Calculated properties

Calculations on Ce-alloyed polar Pca2₁ Hf₀.₅Zr₀.₅O₂ with Ce on 12.5% of cation sites ((111) film with ε_xx = ε_yy = 0% in the film plane, one quasirandom Hf₁₄Zr₁₄Ce₄O₆₄ supercell, monodomain, index 1 for the long axis, index 3 for the polarization direction relative to fluorite) with r2SCAN (remark: not checked against measurements) yield an e33 of -1.39 C/m2, an e31 of -1.74 C/m2, an e32 of -1.51 C/m2, an e15 of -0.23 C/m2 and an e24 of 0.67 C/m2.